Simulation summary

Crystal & Space group & Functional & Result \\
\hline
hexagonal Ca1 Ge1 Rh3 Si1 & P-6m2 & r2SCAN & mass per unit volume 7.509 g/cm^3; mean nearest-neighbour distance 2.560 Å; lattice parameter a 5.617 Å; cell length c 3.638 Å; ⟨d⟩ from the Si site to its 6 NNs 2.415 Å \\
monoclinic Cu4 S3 Se3 Zr2 & Cm & HSE06 & mass per unit volume 5.198 g/cm^3; mean nearest-neighbour distance 2.348 Å; lattice parameter a 19.06 Å; unit-cell edge length b 3.823 Å; cell length c 6.804 Å; angle between the a and c axes of the conventional cell 97.24 ° \\
monoclinic Cd1 Hg1 O4 V1 & Cm & r2SCAN & mass per unit volume 7.464 g/cm^3; mean nearest-neighbour distance 1.912 Å; lattice parameter a 11.96 Å; unit-cell edge length b 3.126 Å; cell length c 5.511 Å; angle between the a and c axes of the conventional cell 112.4 ° \\
trigonal O6 Pb1 Te1 Ti1 & P312 & r2SCAN & mass per unit volume 6.274 g/cm^3; mean nearest-neighbour distance 2.006 Å; lattice parameter a 5.221 Å; cell length c 5.367 Å; ⟨d⟩ from the Ti site to its 6 NNs 1.970 Å \\
monoclinic Ti3 W5 & C2 & r2SCAN & mass per unit volume 13.84 g/cm^3; mean nearest-neighbour distance 2.691 Å; lattice parameter a 5.479 Å; unit-cell edge length b 8.994 Å; cell length c 5.488 Å; angle between the a and c axes of the conventional cell 109.4 ° \\
orthorhombic Si6 Ta2 W1 & C222 & r2SCAN & mass per unit volume 9.386 g/cm^3; mean nearest-neighbour distance 2.548 Å; lattice parameter a 4.705 Å; unit-cell edge length b 8.230 Å; cell length c 6.527 Å; ⟨d⟩ from the Ta site to its 10 NNs 2.675 Å \\
tetragonal Cu1 Ga2 Pd1 Sr1 & I-4m2 & PBEsol & mass per unit volume 6.863 g/cm^3; mean nearest-neighbour distance 2.650 Å; lattice parameter a 4.402 Å; cell length c 9.914 Å; ⟨d⟩ from the Cu site to its 4 NNs 2.484 Å \\
tetragonal Cd1 Hf1 Zn1 & I4mm & r2SCAN & mass per unit volume 10.60 g/cm^3; mean nearest-neighbour distance 2.843 Å; lattice parameter a 3.058 Å; cell length c 11.94 Å; ⟨d⟩ from the Cd site to its 12 NNs 3.015 Å \\